Computed values

- NbBO4 (I41/amd): DD-r2SCANH with spin-orbit coupling excess of the least direct gap over the band gap by DD-r2SCANH 0.02 eV
- stannite Cu2SiTe4Zn: DD-r2SCANH with spin-orbit coupling excess of the least direct gap over the band gap by DD-r2SCANH 0.11 eV
- Bi2O13P4 (C2/c, no. 15): DD-r2SCANH with spin-orbit coupling excess of the least direct gap over the band gap by DD-r2SCANH 0.00 eV
- CaO2Zn (Pnma, no. 62): DD-r2SCANH with spin-orbit coupling excess of the least direct gap over the band gap by DD-r2SCANH 0.06 eV
- Ag2Ba3S4 (C2/m, no. 12): DD-r2SCANH with spin-orbit coupling excess of the least direct gap over the band gap by DD-r2SCANH 0.00 eV
- Pb2Rb2Se3 (C2/c, no. 15): DD-r2SCANH with spin-orbit coupling excess of the least direct gap over the band gap by DD-r2SCANH 0.10 eV
- Cd2SeTe2Zn (Cmc2_1, no. 36): DD-r2SCANH with spin-orbit coupling excess of the least direct gap over the band gap by DD-r2SCANH 0.00 eV
- Br3CdIn (Pnma, no. 62): DD-r2SCANH with spin-orbit coupling excess of the least direct gap over the band gap by DD-r2SCANH 0.27 eV